Computed values

We ran r2SCAN on B diffusion along the Σ17 (530)[001] symmetric tilt grain boundary in bcc Mo (remark: this method missed its lab check) and found that its interstitial B Em ∥ [001] is 2.58 eV and its interstitial B Em ∥ [35̄0] is 2.70 eV.

When the aqueous cleavage of the In-O bond of In(OH)2(H2O)-OSn(OH)3 (a cluster model of an oxide of In, Ga, Zn or Sn, such as IGZO or ITO) by acid hydrolysis with H3O⁺ (extra explicit H2O: 3, etchant: 1 mol/L, reaction type: hydrolysis) is calculated with PBE0-D3(BJ)/SMD//B3LYP-D4 (remark: this method missed its lab check; includes the metal's uptake of water; the metal may hold too few waters; forms with a further bridge, which can be much lower, were left out), the free energy of the product complex with respect to the isolated reactants at 25 °C is -80.7 kJ/mol.

We ran r2SCAN ΔSCF on r2SCAN+rVV10 geometries on a C atom (in a molecule with no bond to the surface; bonded to 2 F and C; one of 2 alike) of intact adsorbed hexafluorobutadiene on amorphous Al₂O₃ surface at a coverage of 7.2 OH per nm² (adsorbed at a surface density of 0.90 × 10¹⁴ per cm²) (remark: not checked against measurements; one small patch, and a learned potential made the glass; the surface is metastable, as it has a lower form) and found that its C 1s binding energy minus that of C bonded to 2 F and C in gaseous C₄F₆ is -0.92 eV, its initial-state C 1s CLS vs. C with 2 F and one C as nearest neighbors in C₄F₆ vapor is -0.14 eV and its ΔBE_final-state(C 1s) vs. C bonded to 2 F and C in C₄F₆(g) is -0.78 eV.

When a C atom (in C5H5O3Ru; bonded to H, O and 2 C; one of 2 alike) of the adsorbed product of the step O-Ru(C5H5)* + O3 → O-Ru(C5H5O3)* (earlier: RuCp2 binds at O-H and loses Cp as CpH) on low-cristobalite SiO₂ (101) facet terminated by single silanols at 4.9/nm² (adsorbed at a surface density of 0.61 × 10¹⁴ per cm²) is calculated with PBEsol ΔSCF on r2SCAN+rVV10 geometries (remark: its lab check passed, but had no case like this; the product may have lower forms), the BE(C 1s) relative to E_vac of the surface prior to adsorption (single-line experimental calibration) is 292.00 eV.

We ran LAK on r2SCAN geometries on an O atom (bonded to 2 Ga and 1 Zn; 2.64 Å from the defect) at an O vacancy with one H 3.8 Å away (charge -1; as H on metal; the missing O was bonded to 3 Ga; the metals nearest to the vacant site are Ga at 1.4 Å, In at 2.1 Å, Zn at 2.4 Å, Ga at 3.3 Å and Ga at 3.4 Å) in amorphous 1:3:2 indium-gallium-zinc oxide (remark: such values missed their lab check; a learned potential made the glass; metals trap two of the electrons, and in HSE06 such forms are almost never as stable as charge +1) and found that its C_Q(¹⁷O) is 4.38 MHz.

When the gas-phase silylation reaction SnCl₂ + SiHCl₃ → Sn(SiCl₃)Cl + HCl is calculated with PW6B95-D3(BJ)//ωB97X-D3(BJ) (remark: not checked against measurements), the H(TS) − H(separated reactants) at 298 K on the singlet (S = 0) surface is 126.6 kJ/mol.

When SiGe (F-43m) with N replacing 0.926% of the Ge atoms (2.2×10²⁰ cm⁻³) (ordered alloy, neutral dopants in a periodic supercell, undoped r2SCAN lattice parameters, 3m site symmetry, without SOC) is calculated with r2SCAN (remark: not checked against measurements), the CBM-referenced L-valley energy of the dopant-free host is 0.421 eV and the dopant-induced change in the L-valley offset from the conduction band edge is 0.003 eV.

When a Sc substitutional on Al (ScAl) in aluminum antimonide (optimal growth conditions for doping, Sc at -2.27 eV and Al at -0.48 eV on a chemical-potential scale where the pure elements are 0) is calculated with r2SCAN+rVV10 with HSE06 band edges (remark: not checked against measurements), the formation energy (charge 0, Fermi level at VBM) is 1.51 eV, the formation energy (charge -1, Fermi level at VBM) is 3.34 eV and the defect formation energy with EF halfway between the VBM and CBM is 1.51 eV.

When an In atom (neighbours O at 1.99, 2.06, 2.09, 2.22 and 2.52 Å; nearest metal Ga at 2.99 Å; 2.46 Å from the defect) at an O vacancy (charge +2; the missing O was bonded to 4 In; nearest metals In at 2.3 Å, In at 2.4 Å, In at 2.5 Å, In at 2.8 Å and In at 3.0 Å) in amorphous indium-gallium oxide (2:1 In:Ga) is calculated with HSE06 on r2SCAN geometries (remark: such values missed their lab check, which had only other elements; a learned potential made the glass), the quadrupole coupling constant C_Q of ¹¹⁵In is -380 MHz and the quadrupolar asymmetry parameter ηQ is 0.48.

We ran DD-r2SCAN on an Au substitutional on In (AuIn) in c-indium(III) oxide (on In bonded to 6 O at 2.18 Å on average, magnetization 1 μB per cell at charge +1 and 0 μB per cell at charge 0, not the lowest-energy form at charge 0) (remark: one charge is never the lowest (negative U); such values missed their lab check) and found that its classical (Franck-Condon) emission energy for radiative electron capture at charge +1 is 0.23 eV and its vertical absorption energy for exciting an electron from the defect at charge 0 to the conduction band is 2.65 eV.

When C diffusion along the Σ19 (331)[1-10] symmetric tilt grain boundary in fcc Cu is calculated with PBEsol (remark: the same calculation in r2SCAN missed its lab check), the substitutional carbon energy relative to the most stable carbon state there is 1.21 eV and the interstitial C energy relative to the most stable C site there is 0.00 eV.

We ran DD-r2SCAN on a Ga substitutional on Al adjacent to a missing N atom (GaAl–VN) in aluminum nitride (total spin moment of 0 μB in the +1 charge state and 1 μB in the 0 charge state) and found that its ΔQ (+1/0) is 1.96 amu^½ Å and its maximum atomic displacement between charge states +1 and 0 is 0.17 Å.

We ran HSE06 + transition-state theory with a kT/h prefactor on a regular O atom near the interface of SiO2 on Si(110) (0.6 Å into the amorphous SiO2 from interface 2, total charge +1, reaction: H in a bond of the channel → H on the interface's O) (remark: one path at one site in one model; may include a change elsewhere in the stack; not checked against measurements) and found that its log10(kf/s⁻¹) with zero-point energy correction at 125 °C is -3.3, its log10(kf/s⁻¹) with zero-point energy correction at 400 °C is 3.6, its log10 of the backward rate constant in s⁻¹, including ZPE correction, at 125 °C is -1.0 and its log10 of the backward rate constant in s⁻¹, including ZPE correction, at 400 °C is 4.9.

We ran HSE06 on a Na substitutional on In (NaIn) in cubic Al₃As₄In (space group P4̄3m) (chemically ordered alloy) (remark: not converged with the cell's size) and found that its zero-phonon line (ZPL) for electron capture at q = -1 is 1.31 eV, its Franck-Condon shift dFC for capture of an electron by a center of charge -1 is 0.36 eV, its average phonon energy ⟨ħω⟩ for electron trapping at a defect of charge -1 is 30 meV, its lower bound on the HR factor for electron capture at charge -1 is 12.0, its classical nonradiative multiphonon (NMP) barrier for electron capture in charge state -1 is 0.63 eV and its emission peak energy for radiative electron capture in charge state -1 is 0.95 eV.

We ran PBEsol on yttrium and vanadium co-doped HfO₂, monoclinic P21/c polymorph, 9.38% and 9.38% of cation sites respectively (unstressed, disorder represented by a single Hf₂₆Y₃V₃O₆₄ quasirandom cell) (remark: not checked against measurements) and found that its one third of the trace of the optical dielectric tensor is 5.32.

We ran r2SCAN+rVV10 on Re_1 on Ir(111) (remark: this method missed its lab check on barriers) and found that its lowest hopping diffusion barrier is 0.641 eV.

When a Zn atom (bonded to 3 O; to 4 O without the defect; 1.60 Å from the defect) at an O vacancy with one H 3.4 Å away (charge -1; as H on metal; the missing O was bonded to 3 In and 1 Zn; the metals nearest to the vacant site are Zn at 1.6 Å, In at 1.9 Å, In at 1.9 Å, In at 2.8 Å and In at 3.4 Å) in amorphous indium-zinc oxide (1:1 In:Zn) is calculated with r2SCAN (remark: not checked against measurements; a learned potential made the glass; it may ionize in a larger cell; metals trap two of the electrons, and in HSE06 such forms are almost never as stable as charge +1; without the cell's charged background, about 0.2 eV higher per unit of positive charge; with the core hole its sign may differ), the ΔEB(Zn 1s, initial state) with respect to the pristine-film Zn average is 0.88 eV and the Zn 1s BE shift (initial state only, same atom, defective minus pristine) is 0.67 eV.

We ran r2SCAN on an O atom (bonded to 2 Ga and 1 Zn; 3.56 Å from the defect) at an O vacancy with one H 3.8 Å away (charge -1; as H on metal; the missing O was bonded to 2 Ga and 1 Zn; the metals nearest to the vacant site are Zn at 1.7 Å, Ga at 1.8 Å, Zn at 2.1 Å, Zn at 2.4 Å and Zn at 2.8 Å) in amorphous gallium-zinc oxide (1:2 Ga:Zn) (remark: such values missed their lab check; a learned potential made the glass; metals trap two of the electrons, and in HSE06 such forms are almost never as stable as charge +1) and found that its C_Q(¹⁷O) is 3.53 MHz and its quadrupolar asymmetry parameter ηQ is 0.41.

We ran PBEsol ΔSCF on HSE06 geometries on a Zr atom (bonded to 6 O at 2.07 to 2.33 Å; 2.1 Å from the defect's centre; 4.0 Å into the orthorhombic Hf0.5Zr0.5O2 from the interface) at an O vacancy (charge 0; 4.5 Å into the orthorhombic Hf0.5Zr0.5O2 from the interface) in a stack of orthorhombic Hf0.5Zr0.5O2(100) on amorphous SiO2 (remark: atoms' shifts narrowly missed their lab check; one small model of the interface; the alloy is an ordered stand-in) and found that its Zr 3d core-level shift vs. the average line in pristine orthorhombic Hf₀.₅Zr₀.₅O₂ is -0.84 eV, its initial-state contribution to the Zr 3d core-level shift, referenced to the mean line in defect-free orthorhombic Hf₀.₅Zr₀.₅O₂ is -0.20 eV and its total minus initial-state Zr 3d binding-energy shift, both referenced to the average inside orthorhombic Hf₀.₅Zr₀.₅O₂ without the defect is -0.64 eV.

We ran DD-PBE0 on O vacancy in amorphous In–Si–O with a cation ratio In:Si of 5:1 (remark: a learned potential made the glass; not checked against measurements; leaves out sites that trap nothing; some of its traps are shallow in r2SCAN, and may ionise in a larger cell) and found that its standard deviation over sites of the Fermi level at which charge states +2 and 0 have equal formation energy is 0.53 eV, its transition energy E(+2/0), standard deviation over sites, after any downhill jump in each charge state is 0.47 eV and its site-to-site standard deviation of the ε(+2/0) charge-transition level, both charge states at the same site is 0.54 eV.

We ran TASK on r2SCAN geometries on cubic SiC (3C, F-43m) with 3.12% of the carbon atoms replaced by manganese (1.5×10²¹ cm⁻³) (supercell with periodic neutral dopants, lattice constants from r2SCAN for the undoped host, m site, no spin-orbit) (remark: not checked against measurements; another form is close in energy, and other methods may prefer it) and found that its calculated mean energy of the third-lowest minority-spin impurity band in the gap (above the valence band edge) is 1.86 eV, its calculated bottom of the third-lowest minority-spin impurity band in the gap (above the valence band edge) is 1.67 eV, its calculated top of the third-lowest minority-spin impurity band in the gap (above the valence band edge) is 1.98 eV, its filling of the third-lowest minority-spin impurity band in the gap is 100 %, its share on Mn of the third-lowest minority-spin impurity band in the gap is 67 % and its share on Mn's neighbors of the third-lowest minority-spin impurity band in the gap is 7.0 %.

We ran B3LYP-D4/C-PCM on the first transition state in the aqueous oxidation of the Si-Si bond of Si(OH)-Si at a corner of a ten-atom cage cut from silicon and capped with H, as on a (111) face (a cluster model of silicon) by H2SO5 (3 further explicit waters, etchant at 1 mol/L, its parts already together, multistep oxidation; at this point: Si-O forms and 2 H transfers) and found that its Si–Si(leaving group) distance is 2.361 Å, its modulus of the imaginary frequency ωi is 159 cm⁻¹, its bond-forming Si–O distance is 2.107 Å and its angle between the forming bond and the leaving-group bond is 82 deg.

We ran HISS + one-dimensional multiphonon theory with HSE06 coupling on a B substitutional on Ga adjacent to a missing As atom (BGa–VAs) in gallium(III) arsenide (total magnetic moment 1 μB for q = 0 and 0 μB for q = -1, metastable configuration at q = 0) (remark: the same atoms are lower as another defect; a lower electronic state was found; the pair isn't bound at some charges; one vibration describes it poorly; the carrier moves to other atoms on the way, and a lower barrier may exist; other routes probably dominate; such values missed their lab check badly, and real capture can be far faster) and found that its direct non-radiative multiphonon capture cross-section for holes at room temperature, defect initially in charge state -1 is 5.5e-24 cm².

When a Sb substitutional on Ti (SbTi) in cubic titanium monocarbide (space group Fm3̄m) is calculated with r2SCAN (remark: not checked against measurements), the dissolution energy of Sb with elemental bulk Sb and Ti as reference states is 7.05 eV.